Computed values

ScGe2 [Cmcm], +2% biaxial strain in the (001) plane, other dimensions held by PET-OMat-S (machine-learned potential) → strain energy per atom 7.597 meV per atom, mean in-plane normal stress in the tension-positive convention 3.137 GPa
Zn2Ni5FeC2 [I4/mmm] by GGA-PBEsol → calculated electronic band gap 0.00 eV
Al3PAs2 [P3m1], on the lattice of Al3PSb2 by B1WC → calculated electronic band gap 1.89 eV
PtSn3S6Se2 [P3m1], -2.4% uniaxial strain along [11-20] by rVV10 → mean atomic volume 23.3 A^3/atom
Hf5Ni3 [P4/mmm] by r²SCAN → bulk modulus K 143 GPa
MoNiO3 [R-3], +1% biaxial strain in the (0001) plane by HSE (remark: doubtful: the run may have ended in a false, metastable or unconverged electronic or spin state) → largest local spin magnetic moment μ_spin 1.626 μB
BiLa2Sb [P4/mmm] by TM → electronic DOS in a window of about ±0.2 eV centered on the Fermi energy 0.130 states/eV per atom
CuTlGeS4 [I-4] by GGA-PBEsol → stiffness matrix element C13 32.37 GPa, stiffness matrix element C33 53.11 GPa, stiffness matrix element C44 28.84 GPa, νH 0.284, speed of sound (longitudinal, polycrystalline) 3.549 km s⁻¹, transverse elastic wave velocity in the polycrystal 1.950 km s⁻¹
Mo2BSn [P6_3/mmc] by rev-vdW-DF2 → calculated electronic band gap 0.00 eV
TaNb3Pt [Cm] by r²SCAN → calculated electronic band gap 0.00 eV
Nb3Ta3S4 [Amm2] by r2SCAN+D3(BJ) → E_form -0.85 eV per atom
PdNiCu4 [P4/mmm] by r²SCAN → phonon contribution to the basal-plane electrical resistivity at 300 K 2.660 μΩ cm, ρph(300 K) along c 2.766 μΩ cm, electronic MFP λe (T = 300 K) 34.18 nm
InAg2Au [I-4m2] by GGA-PBEsol → electronic DOS in a window of about ±0.2 eV centered on the Fermi energy 0.295 states/eV per atom, avg. Fermi velocity vF 12.39 10⁵ m/s, G_VRH 25.40 GPa, Young's modulus (Voigt–Reuss–Hill average) 71.02 GPa, stiffness matrix element C11 136.2 GPa, stiffness matrix element C12 99.12 GPa
zincblende MgTe, +2.25% shear strain between [001] and [110] by SCAN → strain energy per atom 1.034 meV per atom, τ_shear 0.426 GPa
AlGa2PAs2 [I-4m2], +1.6% biaxial strain in the (001) plane by r²SCAN (remark: without LO-TO splitting) → highest Γ-point phonon frequency 386 1/cm
Ni3Ti2 [C2/m] by GGA-PBEsol → Debye temperature (elastic) 401.9 K
PbAg2S3 [Cmc2_1] by vdW-DF3-opt2 → E_form -0.14 eV per atom
PdGeS4 [C2/m] by rVV10 → effective mass of electrons 0.50 mₑ
SrBa2NAs [P4/mmm] by GGA-PBEsol → calculated electronic band gap 0.00 eV
CuNi [Pm-3m] by mTASK → electronic DOS in a window of about ±0.2 eV centered on the Fermi energy 1.331 states/eV per atom, avg. Fermi velocity vF 2.159 10⁵ m/s, spin polarisation in the vicinity of the Fermi level -82.73 %, largest local spin magnetic moment μ_spin 0.414 μB
Sn2Si8GeC [Cm] by HSE → bulk modulus K 92 GPa
Pd4Ta [I4/m] by MACE-MPA-0 (machine-learned potential) → min. optical phonon freq. at Γ (imag. as negative) 98.98 1/cm
AlZnAuSc [F-43m] by PET-OMAD-S (machine-learned potential) → bulk modulus K 104 GPa
ZnCo4 [I4/m] by PET-OMat-S (machine-learned potential) → mean atomic volume 11.3 A^3/atom